Computed values

amorphous indium gallium zinc oxide with In:Ga:Zn = 1:1:4
functional: G0W0 from r²SCAN
remark: a learned potential made the glass; larger cells give narrower gaps
calculated band gap including tail states: 2.82 eV

bare monoclinic HfO2(-111), band of the rock of CH3 bonded to N (mixed with the antisymmetric N-C stretch of CH3 bonded to N; skeletal bend at Hf bonded to N and six O; the 3rd highest in wavenumber of 3 such; one mode per cell) at the reacting site after the step SiMe3(NMe2) → SiMe3* + NMe2*, 1.3 nm² cell
functional: rev-vdW-DF2
remark: such values missed their lab check in r2SCAN+rVV10; the product may have lower forms
ω$_{harm}$: 1012 cm-1

the reaction Ta(NH)Br2* → TaNBr2* + H* on N-terminated ε-TaN(10-11)
functional: optB88-vdW//rev-vdW-DF2
remark: this method puts whole depositions too far uphill
reaction energy with each species adsorbed separately: -0.72 eV

zinc-blende GeSi, Sb incorporated on the Ge sublattice (SbGe), ordered model, charge +1
functional: r2SCAN
distance of the antimony atom from its nominal lattice position: 0.00 Å

formation of the loosely bound complex GaCl$_2$(NH$_3$)⁻ and a free Cl atom by DEA to GaCl$_3$(NH$_3$) in the gas phase
functional: PBE0-D3(BJ)//ωB97X-D3(BJ)
remark: not checked against measurements
reaction threshold energy from thermochemistry at 0 K: 2.10 eV

wurtzite GaN (P63mc), Fe on Ga's site next to interstitial H, charge +1, spin 5/2, about C3v symmetry
functional: PBEsol on HSE06 geometries
N↑ − N↓ summed over all Fe atoms: 3.64 electrons
N↑ − N↓ summed over all Ga atoms: 0.17 electrons
N↑ − N↓ summed over all H atoms: 0.05 electrons
N↑ − N↓ summed over all N atoms: 1.14 electrons

a-InGaZnO (In:Ga:Zn = 1:2:1), Ga atom (bonded to 5 O; 3.82 Å from the defect) at an O vacancy holding two H (charge 0; as two H on metals; the missing O was bonded to 1 In, 2 Ga and 1 Zn; nearest metals Ga at 1.8 Å, Ga at 2.1 Å, In at 2.1 Å, Zn at 2.6 Å and Zn at 3.6 Å)
functional: r2SCAN
remark: such values missed their lab check; a learned potential made the glass
quadrupole interaction constant C_Q of the ⁷¹Ga nucleus: 26.3 MHz
quadrupolar asymmetry parameter η$_Q$: 0.08

amorphous InGaZnO4, Ga atom (bonded to 5 O; 3.38 Å from the defect) at interstitial H (charge +1; as a hydroxyl; nearest metals Ga at 2.5 Å, Zn at 2.6 Å, Zn at 2.7 Å, In at 2.7 Å and Zn at 3.1 Å)
functional: r2SCAN
remark: such values missed their lab check; a learned potential made the glass
quadrupole interaction constant C_Q of the ⁷¹Ga nucleus: 20.3 MHz
quadrupolar asymmetry parameter η$_Q$: 0.25